formula & space group & theory & incompressibility [GPa] \\
\hline
Al1 Rh4 Sc2 Zn1 & P4/mmm & r²SCAN & 174 \\